Computed values

HSE gives double perovskite OsMgSr2O6 a volume of 12.2 Å^3/atom.